First-principles data

## a shorted capacitor of tetragonal (P4mm) PbZr0.5Ti0.5O3 (001) between Ni(001) electrodes, 16 cation planes thick, ending in (Zr,Ti)O2 below and PbO above, ordered alloy, fcc Ni strained to fit the film, single domain, at the top electrode
PBEsol on r2SCAN+rVV10 geometries results
remark: the same calculation in r2SCAN+rVV10 missed its lab check; an interface reacted; carriers spilled into the film in r2SCAN+rVV10, so barriers and fields reflect a pinned band edge, not the interface; includes any change in the interface's bonding
n-type SBH difference between polarization states (away from minus toward the electrode): 0.09 eV

## otherwise bare ZrN(100) slab with adsorbed methanol, non-dissociative adsorption, θ = 0.73 nm⁻²
rev-vdW-DF2 results
remark: the same calculation in r2SCAN+rVV10 missed its lab check; the program warned about an electronic state
energy of adsorption, negative when adsorption is favorable: -0.82 eV

## α-cristobalite SiO2(101) surface with 4.9 single silanol groups/nm², reaction O-Sn(NMe2)(OH)2* + H2O → O-Sn(OH)3* + HNMe2 (co-reactant's ligand exchange; following O-H* + Sn(NMe2)4 → O-Sn(NMe2)3* + HNMe2 and then O-Sn(NMe2)3* + H2O → O-Sn(NMe2)2(OH)* + HNMe2 and then O-Sn(NMe2)2(OH)* + H2O → O-Sn(NMe2)(OH)2* + HNMe2; the grafted Sn is bonded to one O of the surface), cell area 1.63 nm²
r2SCAN+rVV10 results
length of the new tin–oxygen bond in the reaction product: 1.94 Å

## an antiparallel bilayer of Bi2Se3 in AbCaB CbAcB stacking, sites lettered from the bottom, anions in capitals
r2SCAN+rVV10 results
remark: not checked against measurements
valence-band maximum (VBM) energy referenced to the upper vacuum level, at a fraction 0.08 of the path from Γ to K: -5.891 eV
contribution of layer 1 from the bottom to the valence band maximum: 48 %
contribution of layer 2 from the bottom to the valence band maximum: 52 %
energy of the conduction band bottom at the zone centre with the top-side vacuum level set to zero: -5.009 eV
projected weight of the lowest-energy conduction band state on layer 1 from the bottom: 55 %
projected weight of the lowest-energy conduction band state on layer 2 from the bottom: 45 %

## SiH2I2 on Si-terminated CoSi2(111) with a preadsorbed CH2CHCH2 density of 6.3 × 10¹⁴ cm⁻², supercell area of 1.12 nm²
rev-vdW-DF2 results
remark: the surface itself rearranges; the search may have missed a lower arrangement of the layer
I–Si bond length in the adsorbate: 2.46 Å
Si–H bond length in the adsorbate: 1.48 Å

## pristine Ir(111), C atom (bonded to 3 H and C; one of 3 alike) of intact adsorbed dicobalt hexacarbonyl tert-butylacetylene, 0.63 nm⁻² coverage
PBEsol ΔSCF on r2SCAN+rVV10 geometries results
remark: its lab check passed, but had no case like this; partly dissociated, with a bond stretched by over 18%; at best metastable, as a reacted form is lower
binding energy of the C 1s photoemission line (zero at the Fermi level, calibrated using one measured line): 283.41 eV

## bare (-111) surface of monoclinic HfO2, band of the torsion of CH3 bonded to N (mixed with the skeletal bend at N bonded to two C and Hf; the 2nd highest in wavenumber of 3 such; one mode per cell) at the reacting site after the step SiMe2(NMe2)2 → SiMe2(NMe2)* + NMe2*, 1.3 nm² surface cell
rev-vdW-DF2 results
remark: such values missed their lab check in r2SCAN+rVV10; the product may have lower forms
ν̃_harm: 327 1/cm

## reaction of Pt(OH)F5 with H2O to form Pt(OH)2F4 and HF in the gas phase
CCSD(T)//ωB97X-D3(BJ) results
remark: the same calculation in ωB97M-V missed its lab check on activation energies; strong spin-orbit coupling is left out; its basis overbinds saddles with such heavy atoms, so the barrier is probably too low
enthalpy of the transition state at 298 K relative to the separated reactants for step 2 of 2 on the triplet pathway: 21.9 kJ mol⁻¹

## Si, bismuth-platinum pair (Bi_Si–Pt_Si), charge 0, spin 1/2, about Cs symmetry, nucleus: Si with 4 Si at 2.35 to 2.36 Å, 3.47 Å from the atom with the most spin
HSE06 results
remark: the ground state is unsure; the isotropic part lacks core polarization
isotropic HFCC of ²⁹Si: -21.7 MHz
anisotropic part b of the silicon-29 hyperfine interaction (where A∥ = a + 2b): -3.13 MHz

## regular Ge-Ge bond with added H near the GeO2/Ge(001) interface (model 2), located in Ge, interface 1 at a distance of 0.0 Å
HISS results
remark: one site in one model; the passivant doesn't stay bonded at the defect; not checked against measurements
E_bind (isolated H atom reference, E_F = E_VBM(Ge), > 0 if bound): 2.74 eV
E_b vs. free H atom (E_F at Ge midgap, positive if bound): 2.28 eV
H detachment energy to a free atom (electron chemical potential at the Ge conduction band bottom, positive if bound): 1.82 eV

## InP (space group P63mc), hexagonal wurtzite, shear plane (0001), shear direction [1-100], cell otherwise free to deform
r2SCAN results
minimum In–P distance at maximum stress among atoms that are neighbors in the unstrained crystal: 2.51 Å
length of the longest original In–P bond at the stress maximum: 2.69 Å

## wurtzite AlN (space group P63mc), Ca on Al's site next to Y on Al's site, charge +1, spin 1, about Cs symmetry, nucleus: Al with 4 N at 1.85 to 1.90 Å, 1.9 Å from the atom with the most spin, mean of 2 alike
PBEsol on HSE06 geometries results
remark: the isotropic part lacks core polarization
a_iso(²⁷Al): -9.48 MHz
²⁷Al anisotropic hyperfine constant b (A∥ = a + 2b): 0.22 MHz